At the r2SCAN meta-GGA level, monoclinic Zr₃Ti₂VNi₂ [C2] shows a ⟨d⟩ from the Ni site to its 12 NNs of 2.861 angstrom. At the DFT (PBEsol) level, monoclinic Ni₃Ag₂In [C2] shows a ⟨d⟩ from the Ni site to its 12 NNs of 2.699 angstrom.